Calculated properties

* Li+Zr co-substituted rocksalt GaN (cation-site fractions: 12.5% Li, 25% Zr), stress-free, one quasi-random Ga30Zr12Li6N48 cell: r2SCAN+rVV10 effective coordination number (ECN) of Ga 4.6, mean bond length of gallium atoms 2.042 Å, effective coordination number (ECN) of Li 5.1, mean bond length of lithium atoms 2.237 Å, effective coordination number (ECN) of Zr 5.8, mean bond length of zirconium atoms 2.200 Å
* monoclinic ZrO2 (space group P21/c), Mg on Zr's site next to Ta on Zr's site, charge -2, spin 1/2, about C1 symmetry, nucleus: Zr with 7 O at 2.06 to 2.28 Å, 3.45 Å from the atom with the most spin: PBEsol on HSE06 geometries (remark: hardly checked against measurements for such a metal; the isotropic part lacks core polarization) Zr-91 spin-dipolar hyperfine constant A_dip (A∥ = A_iso + 2A_dip) 0.73 MHz
* clean GaN(10-10), surface N atom (bonded to 3 Ga, and to Al of the adsorbate; 0.1 Å above the adsorbate-free surface's top heavy atom) beside intact adsorbed AlMe3, coverage 1.01 per nm²: PBEsol ΔSCF on r2SCAN+rVV10 geometries (remark: its lab check passed, but had no case like this; partly dissociated, with a bond stretched by over 18%; at best metastable, as a reacted form is lower) N 1s core-level binding energy (CLBE, from the surface's pre-adsorption vacuum level, aligned to one measured peak) 402.40 eV, binding energy offset of the nitrogen 1s photoemission peak from the substrate's own peak 0.32 eV
* Al₃Sc (space group No. 221), L12 structure, under a constant hydrostatic tension of 2 GPa, in tension along [100], other stresses relaxed, stress and strain counted from the hydrostatic state: RPBE (remark: not checked against measurements; in r2SCAN an instability sets in before the peak) tensile σ_ideal (first true-stress peak) 14.3 GPa, nominal tensile strain at the stress maximum 27.5 %
* reaction Ir(C2H4)2(acac)* → Ir(C2H4)2* + acac* on Ir(111) precovered with 5.0 C2H5 per nm², 1.61 nm² cell, acac: acetylacetonate: harmonic transition-state theory on rev-vdW-DF2 (remark: this method missed its lab check on clean surfaces' barriers; the barrier may be too high, as the path starts above the reactants' lowest state; DFT didn't follow the whole path; may be too fast, as any rise to the separated fragments isn't counted) log₁₀ of the forward rate constant k_f (s⁻¹) at 200 °C -18.6, log₁₀ of the forward rate constant k_f (s⁻¹) at 300 °C -13.4, log₁₀ of the forward rate constant k_f (s⁻¹) at 400 °C -9.7, log10 of the probability of reaction per impinging gas molecule at 300 °C, provided the layer does not block it -25.1
* hydrogen interstitial in a-SnO₂, 156-atom sample no. 5: HSE06 (relaxed in HSE06) + transition-state theory with r2SCAN prefactors (remark: a learned potential made the glass; the activation energy is too high, to judge by measurements on In-Ga-Zn oxides) effective activation energy of defect diffusion, charge state +1, 100 to 400 °C 1.08 eV, log10 of the diffusion prefactor in cm²/s (charge +1, 100 to 400 °C) -1.4
* SiH₂I₂ adsorbed on the mixed nickel/silicon-terminated (111) face of NiSi already covered with 5.2 iodine atoms per square nanometer, 1.16 nm² cell: r2SCAN+rVV10//rev-vdW-DF2 (remark: the same calculation in rev-vdW-DF2 missed its lab check on clean surfaces; it may split as it lands; an adsorbed state may be short-lived; it binds differently on the clean surface) coverage-induced change in adsorption energy from the clean surface (positive if weaker) 0.27 eV
* interstitial-type N defect near the boundary of a SiO₂ layer on Si₃N₄, 1.1 Å into the amorphous SiO2 from interface 2, bonded to 1 N + 1 Si at charge +1, bonded to 3 Si at charge -3: TASK (remark: one site in one model; a metastable level in HSE06; includes a wider rearrangement of the stack; the defect moves or rebonds away from this site; not converged with the cell's size; an unsure charge correction; the same calculation in HSE06 missed its lab check) E(-2/-3) − E_V, with E_V of amorphous Si₃N₄ 1.70 eV